DFT results

According to DFT (PBEsol), a neutral P-site vacancy (next to 3 Al and 1 Ga) in trigonal InGaAl₂P₄ (P3m1, #156) (32-atom host supercell) (remark: doubtful: the moment doesn't fit the electron count, so bands are partly filled on this k-mesh) has a net magnetic moment of the simulation cell (spin only) of 0.668 Bohr magnetons and a maximum atom-resolved spin moment of 0.041 Bohr magnetons.